| compound | case | method | remark | nuclear quadrupole coupling constant C_Q of ⁶⁷Zn [MHz] |
|---|---|---|---|---|
| amorphous InGaZnO4 (cooled at 3 K/ps) | Zn atom (bonded to 4 O; 3.66 Å from the defect) at interstitial H (charge +1; as a hydroxyl; nearest metals Ga at 2.3 Å, Zn at 2.4 Å, Zn at 2.5 Å, Ga at 2.6 Å and Zn at 3.2 Å) | LAK on r2SCAN geometries | such values missed their lab check; a learned potential made the glass | -16.9 |